Calculated properties

[GGA-PBE] ilmenite NiTiO3, uniaxially strained by +1.2% along [1-100]: mean transverse strain = -0.404 %